Simulation summary

Ra2ZrSnO6 [Fm-3m] / GGA-PBEsol / modulus of rigidity (Hill average) 93.89 GPa / E_Hill 234.4 GPa / elastic modulus C11 280.4 GPa / elastic modulus C12 92.72 GPa / elastic modulus C44 93.91 GPa
CaZn2PCl3 [Pm] / GGA-PBEsol / modulus of rigidity (Hill average) 10.83 GPa / E_Hill 28.88 GPa / polycrystalline Poisson's ratio ν (Hill average) 0.334 / polycrystalline longitudinal elastic wave velocity v_l 3.780 km s⁻¹ / aggregate shear-wave velocity V_S 1.890 km s⁻¹
GePtO4 [P2/m] / MACE-MPA-0 (machine-learned potential) (remark: doubtful) / modulus of rigidity (Hill average) 77.87 GPa / E_Hill 203.8 GPa / polycrystalline Poisson's ratio ν (Hill average) 0.308 / polycrystalline longitudinal elastic wave velocity v_l 5.717 km s⁻¹ / aggregate shear-wave velocity V_S 3.009 km s⁻¹ / Debye temperature from elastic wave velocities 454.9 K
CaCdO2 [R-3m] / SevenNet-l3i5 (machine-learned potential) / modulus of rigidity (Hill average) 44.63 GPa / E_Hill 117.8 GPa / elastic modulus C11 180.5 GPa / elastic modulus C12 78.82 GPa / elastic modulus C13 72.14 GPa / elastic modulus C33 173.1 GPa